Simulation summary

Compound & System & Theory & Remark & Vertical luminescence energy for conduction-band electron capture, initial defect charge +6 [eV] \\
\hline
baddeleyite-type hafnium oxide & Mo at an interstitial site, spin magnetic moments of 0 and 1 μB in charge states +6 and +5, respectively & hybrid DFT (HSE06) & an unsure charge correction; such energies were too low in their lab check & 4.49 \\